RuLu (No. 221) was studied in r2SCAN meta-GGA, where its Lu 5d projected DOS at the Fermi level (states/eV per Lu atom) equals 0.42, its Lu 4f projected DOS at the Fermi level (states/eV per Lu atom) equals 0.018 and its Ru 4d projected DOS at the Fermi level (states/eV per Ru atom) equals 0.93.